Computed values

## Ta3GeSi5 (space group C2), (001) surface, 13.2 Å film
rev-vdW-DF2 results
density of states within about 0.2 eV of the Fermi level: 0.547 states/eV per atom

## Pt2AgB (space group P2_1/m), (100) surface, 11.2 Å film
HSEsol results
density of states within about 0.2 eV of the Fermi level: 0.243 states/eV per atom

## CaRuNiSi2 (space group I-4m2)
r2SCAN results
density of states within about 0.2 eV of the Fermi level: 0.338 states/eV per atom

## BaMnFeP2 (space group I-4m2), (100) surface, 5.7 Å film
r2SCAN+rVV10 results
density of states within about 0.2 eV of the Fermi level: 0.517 states/eV per atom
spin polarisation near the Fermi level: 34.67 %
largest spin moment on one atom: 3.315 μB

## Ir2Zn2B (space group P4/mbm)
r2SCAN results
density of states within about 0.2 eV of the Fermi level: 0.378 states/eV per atom

## Cr2Al3 (space group P4_132), (001) surface, 6.5 Å film
PBEsol results
remark: doubtful
density of states within about 0.2 eV of the Fermi level: 0.764 states/eV per atom
spin polarisation near the Fermi level: 1.86 %
largest spin moment on one atom: 1.812 μB

## VNi2Ga (space group I4/mmm), (100) surface, 7.8 Å film
MGGAC results
density of states within about 0.2 eV of the Fermi level: 0.923 states/eV per atom

## Ti3VAl2N2 (space group P3m1), (11-20) surface, 4.4 Å film
r2SCAN results
density of states within about 0.2 eV of the Fermi level: 0.528 states/eV per atom

## Ba2Cd (space group I4/mmm), (110) surface, 11.9 Å film
PBEsol+SOC results
density of states within about 0.2 eV of the Fermi level: 1.105 states/eV per atom

## Mg6PtAg2 (space group P-3m1)
PBEsol results
density of states within about 0.2 eV of the Fermi level: 0.293 states/eV per atom

## ZrIrGa2 (space group Cmcm), (110) surface, 7.7 Å film
N12 results
density of states within about 0.2 eV of the Fermi level: 0.519 states/eV per atom

## FeAuZn (space group P4/nmm), (100) surface, 11.8 Å film
PBEsol results
density of states within about 0.2 eV of the Fermi level: 0.538 states/eV per atom
spin polarisation near the Fermi level: -22.90 %
largest spin moment on one atom: 2.833 μB

## IrSn4 (space group P4/nbm), (100) surface, 9.5 Å film
WC results
remark: doubtful
density of states within about 0.2 eV of the Fermi level: 0.677 states/eV per atom

## Nb2WRuO8 (space group Cmmm), (010) surface, 10.3 Å film
r2SCAN results
density of states within about 0.2 eV of the Fermi level: 0.510 states/eV per atom

## Ta3Nb4 (space group I4/mmm)
r2SCAN+SOC results
density of states within about 0.2 eV of the Fermi level: 1.391 states/eV per atom

## NbF4 (space group I4/mmm), sheet, 1 layer
rVV10 results
remark: doubtful: the average over energy may be far from the value at the Fermi level itself, and can even change the other way
density of states within about 0.2 eV of the Fermi level: 0.389 states/eV per atom